DFT results

1. C18H13BrS in P-1: r2SCAN+rVV10 shifted to the HSE06 gap principal refractive index at 589 nm (4° from a) 1.81, n(589 nm) at 40° from c 2.00, index of refraction at 48° to the b-axis for a wavelength of 589 nm 2.16
2. K2Hg3Ge2S8 in Aea2: r2SCAN+rVV10 shifted to the HSE06 gap real part of the refractive index for E ∥ a at 589 nm 2.51, refractive index along the b axis at 589 nm 2.50, nc(589 nm) 2.24